Simulation summary

zinc-blende SiGe [F-43m], V_Si-Hᵢ complex, an ordered alloy, charge -2, spin 1/2, about Cs symmetry, nucleus: Ge with 3 Si at 2.41 to 2.47 Å and 1 H at 2.69 Å, with the most spin, mean of 2 alike by DD-PBE0 on HSE06 geometries (remark: the isotropic part lacks core polarization) => isotropic hyperfine coupling A_iso of the ⁷³Ge nucleus -173 MHz, ⁷³Ge anisotropic hf coupling A_aniso (A∥ = A_iso + 2A_aniso) -7.49 MHz
rutile germanium oxide, V_Ge, charge -1, spin 1/2, about Cs symmetry, nucleus: Ge with 6 O at 1.73 to 2.03 Å, 2.86 Å from the atom with the most spin by PBEsol on HSE06 geometries (remark: the state is in doubt; the isotropic part lacks core polarization) => isotropic hyperfine coupling A_iso of the ⁷³Ge nucleus 5.07 MHz, ⁷³Ge anisotropic hf coupling A_aniso (A∥ = A_iso + 2A_aniso) 0.14 MHz
diamond-cubic germanium, V_Ge-V_Ge complex, at the measured lattice, charge -1, spin 1/2, about Cs symmetry, nucleus: Ge with 3 Ge at 2.47 to 2.54 Å, 4.49 Å from the atom with the most spin, mean of 2 alike by r2SCAN on HSE06 geometries (remark: this charge is never the stable one; may be spin-contaminated; the isotropic part lacks core polarization) => isotropic hyperfine coupling A_iso of the ⁷³Ge nucleus -64.9 MHz, ⁷³Ge anisotropic hf coupling A_aniso (A∥ = A_iso + 2A_aniso) -2.98 MHz
alpha-quartz SiO2 [P3221], B on Si's site next to Ge on Si's site, charge +1, spin 1, about C1 symmetry, nucleus: Ge with 4 O at 1.71 to 1.79 Å, part of the defect, 3.55 Å from the atom with the most spin by PBEsol on HSE06 geometries (remark: HSE06, which gave the structure, may spread the hole too far; the isotropic part lacks core polarization) => isotropic hyperfine coupling A_iso of the ⁷³Ge nucleus 1.92 MHz, ⁷³Ge anisotropic hf coupling A_aniso (A∥ = A_iso + 2A_aniso) -0.17 MHz
diamond cubic elemental silicon, Ge_Si-Zn_Si complex, charge +1, spin 3/2, about C3v symmetry, nucleus: Ge with 3 Si at 2.39 Å and 1 Zn at 2.49 Å, part of the defect, 2.49 Å from the atom with the most spin by r2SCAN on HSE06 geometries (remark: the ground state is unsure; probably depends on the cell's size; sensitive to the k-mesh; the isotropic part lacks core polarization) => isotropic hyperfine coupling A_iso of the ⁷³Ge nucleus -6.79 MHz, ⁷³Ge anisotropic hf coupling A_aniso (A∥ = A_iso + 2A_aniso) -3.95 MHz